[r²SCAN] the Σ31 (7-32)[11-2] symmetric tilt grain boundary in CsCl-type RhAl (remark: not checked against measurements): grain boundary energy per unit area = 1.636 J/m2, excess volume per area, ΔV/A = 0.43 Å
[RPBE] the (113) twin boundary in MnP-type NiSi (remark: not checked against measurements): grain boundary energy per unit area = 0.875 J/m2